Computed values

1. MnSc₆Zn₅ in Immm, no. 71: r2SCAN formation energy -0.33 eV/atom
2. CrFe2GaN in C2/m: r2SCAN formation energy -0.16 eV/atom
3. InPd₄Zn₂Zr in P4/mmm, no. 123: r2SCAN formation energy -0.60 eV/atom
4. BiCeSe₄Tl₂ in P2/m, no. 10: r²SCAN+rVV10 formation energy -1.04 eV/atom
5. Mg₃Ni₄P₄ in Immm, no. 71: r2SCAN formation energy -0.61 eV/atom
6. Pt₄Ti₅Zn in P4/mmm, no. 123: r2SCAN formation energy -0.84 eV/atom
7. CrFe₂Se₄ in P-1, no. 2: r2SCAN formation energy -0.48 eV/atom
8. B₂Nb₂Ta in P4/mbm, no. 127: r2SCAN formation energy -0.73 eV/atom